Simulation summary

G0W0@r2SCAN + r2SCAN relaxation energies run on ScAl7N8 [No. 8], chlorine interstitial defect, ordered phase of the alloy (remark: a lower state may be missing; not converged with the cell's size; a charge may not be stable; the host's gap may be too narrow; not checked against measurements) finished: (0/1+) thermodynamic transition level above the valence band edge = 2.61 eV
dielectric-dependent range-separated hybrid r2SCAN run on B on In's site in free-standing monolayer InSe (remark: such values missed their lab check) finished: (0/1+) thermodynamic transition level above the valence band edge = 0.47 eV, (0/1+) thermodynamic transition level below the conduction band edge = 2.71 eV, charge-state transition energy E(+1/0) on the absolute vacuum scale = -6.48 eV
r²SCAN run on indium gallium zinc oxide [No. 10], vacancy–vacancy defect pair (Va_In–Va_O), cation-ordered, In site with 6 O neighbours (mean 2.19 Å) and O site with 3 In + 1 Zn neighbours (mean 2.12 Å), moment 1 μB in charge state +2 and 2 μB in charge state +1, metastable configuration at charge +1 (remark: one charge is never the lowest (negative U); a lower electronic state was found; one charge would lose its carrier to a band; this method missed its lab check) finished: (1+/2+) thermodynamic transition level above the valence band edge = 1.93 eV, (1+/2+) thermodynamic transition level below the conduction band edge = -0.14 eV
r²SCAN run on monoclinic hafnium(IV) oxide [No. 14], substitutional phosphorus on the oxygen site, O site, CN = 4 (Hf), d_avg = 2.20 Å, M = 1 μB (q = +4), 0 μB (q = +3) (remark: it has rearranged away from the named sites; one charge is never the lowest (negative U); this method missed its lab check) finished: (3+/4+) thermodynamic transition level above the valence band edge = 1.03 eV, (3+/4+) thermodynamic transition level below the conduction band edge = 3.55 eV
HSE06 run on wurtzite beryllium monoxide, vacancy–hydrogen defect pair (Va_O–H_i), most favourable atomic arrangement for each defect charge (remark: not checked against measurements) finished: (3-/1-) thermodynamic transition level above the valence band edge = 8.41 eV, ∂(ε(-1/-3) − E_VBM)/∂P = 38 meV/GPa, d(EC − ET)/dp, -1/-3 level = 12 meV/GPa
DD-r2SCAN run on gallium monoarsenide, native arsenic interstitial, most favourable atomic arrangement for each defect charge finished: (1-/0) thermodynamic transition level above the valence band edge = 0.91 eV, ∂(ε(0/-1) − E_VBM)/∂P = 9 meV/GPa, d(EC − ET)/dp, 0/-1 level = 105 meV/GPa
DD-r2SCAN run on elemental silicon, vacancy–vacancy defect pair (Va_Si–Va_Si), total magnetization (μB): 1 for q = -1, 0 for q = -2 (remark: the spin is unsure; may be a broken-symmetry spin state) finished: (2-/1-) thermodynamic transition level above the valence band edge = 0.90 eV, (2-/1-) thermodynamic transition level below the conduction band edge = 0.25 eV
HSE06 run on Mo_i (intralayer) in free-standing monolayer 2H-MoSe2 (remark: the defect holds the carrier little better than the perfect sheet does; the same atoms are lower as another defect; such values missed their lab check) finished: (2-/1-) thermodynamic transition level above the valence band edge = 2.29 eV, (2-/1-) thermodynamic transition level below the conduction band edge = -0.32 eV, charge-state transition energy E(-1/-2) on the absolute vacuum scale = -3.43 eV
r2SCAN+rVV10 with HSE06 band edges run on tungstenite (tungsten(IV) sulfide) [No. 194], iron interstitial defect (remark: a lower state may be missing; less sure for a partly filled d or f shell) finished: (0/1+) thermodynamic transition level above the valence band edge = 0.89 eV, (0/1+) thermodynamic transition level below the conduction band edge = 0.69 eV
HSE06 on r2SCAN geometries run on extra La atom in PSG with P:Si = 1:8, average of the lowest-energy sites of the cells (remark: not checked against measurements; the glass is a bond-switching model) finished: (1+/3+) thermodynamic transition level above the valence band edge = 2.93 eV, (0/1+) thermodynamic transition level above the valence band edge = 4.94 eV
DD-RSH-CAM run on sinoite (disilicon dinitride oxide), substitutional platinum on the silicon site (remark: spin-orbit coupling matters here, and is left out; less sure for a partly filled d or f shell; the host's gap may be too wide) finished: (3-/2-) thermodynamic transition level above the valence band edge = 5.81 eV, (3-/2-) thermodynamic transition level below the conduction band edge = 2.30 eV, (4-/3-) thermodynamic transition level above the valence band edge = 6.60 eV, (4-/3-) thermodynamic transition level below the conduction band edge = 1.50 eV
HISS run on gallium mononitride, lithium–vacancy defect pair (Li_Ga–Va_N), total magnetic moment 1 μB for q = 0 and 0 μB for q = -1, metastable configuration at q = -1 (remark: one charge is never the lowest (negative U); this method missed its lab check) finished: (1-/0) thermodynamic transition level above the valence band edge = 1.70 eV, (1-/0) thermodynamic transition level below the conduction band edge = 2.35 eV
HSE06 run on alpha-Al2O3 [R-3c], N on O's site next to interstitial Cu, in its lowest form at each charge (remark: not checked against measurements) finished: (0/1+) thermodynamic transition level above the valence band edge = 3.85 eV, ∂(ε(+1/0) − E_VBM)/∂P = 3 meV/GPa, d(EC − ET)/dp, +1/0 level = 48 meV/GPa
HSE06 run on beta-trisilicon tetranitride, hydrogen–hydrogen defect pair (H_i–H_i), most favourable atomic arrangement for each defect charge (remark: the pair may not be bound; not checked against measurements) finished: (2-/0) thermodynamic transition level above the valence band edge = 5.04 eV, ∂(ε(0/-2) − E_VBM)/∂P = 21 meV/GPa, d(EC − ET)/dp, 0/-2 level = -8 meV/GPa
r²SCAN run on O at an interstitial site in amorphous In-Ga-Zn oxide (In:Ga:Zn = 10:1:1 at. ratio), site relaxing to a peroxide at q = 0, first O: d(O–In) = 2.28, 2.28 Å, second O: d(O–Ga) = 1.92 Å, d(O–In) = 2.23, 2.60 Å (remark: a learned potential made the glass; not checked against measurements, and a related check on crystals missed; one site in one model; includes a lasting rearrangement of the glass) finished: (2-/0) thermodynamic transition level above the valence band edge = 0.57 eV
dielectric-dependent range-separated hybrid r2SCAN run on Nb on Mo's site beside an adatom of H in free-standing monolayer 2H-MoS2 (remark: the same atoms are lower as another defect; such values missed their lab check) finished: (1-/0) thermodynamic transition level above the valence band edge = 2.50 eV, (1-/0) thermodynamic transition level below the conduction band edge = 0.25 eV, charge-state transition energy E(0/-1) on the absolute vacuum scale = -4.16 eV